Simulation summary

Q: What does RPBE ΔSCF on r2SCAN+rVV10 geometries give for an N atom (bonded to 2 C and Si; one of 3 alike) of intact adsorbed SiH(NMe2)3 on TiSi2(001) (Strukturbericht C54, clean surface) (coverage 0.64 per nm²) (remark: not checked against measurements; the thin slab distorts; the surface is metastable, as it has a lower form; the hole is probably overscreened in this small cell)?
A: The work-function-corrected N 1s BE shift (adsorbate-free surface Φ added) relative to N coordinated to 2 C and one Si in tris(dimethylamino)silane (TDMAS) vapor is -0.62 eV.

Q: What does binary-encounter-Bethe (BEB) theory on Hartree-Fock orbitals with an ωB97M-V threshold give for gaseous AsH(NHMe)2 (name: bis(methylamino)arsine) (remark: this method missed its lab check)?
A: The σ_max (total electron-impact ionization) is 14.4 Å².